Compound	Symmetry	System	Theory	Remark	Surface energy σ [J/m^2]
YAlSi2	P-3m1	(10-11) surface, 6.7 Å film	vdW-DF2	doubtful: it includes the strain energy of another functional's geometry	1.0
Br3FrRb2 (10-10) surface	P-3m1	8.6 Å thick	HSE	-	0.3